CsMn2FeO6 (C2/m), (001) surface / r2SCAN+U / ionization energy 3.28 eV
Be12Ir3NbLa2 (P6/mmm) / r2SCAN / electrical resistivity at 300 K 22.6 μΩ-cm
AgBa8P5 (P2221) / r2SCAN / volume per atom 34.2 A^3/atom
Sc3SeS3 (Cm), wavelength: 1000, thickness: 10 / r2SCAN, for the best-conducting or the mean polarisation (remark: above a zero of ε1 at 0.83 eV that is too damped to count) / first plasmon energy Ep (best-conducting or mean polarisation) 18.72 eV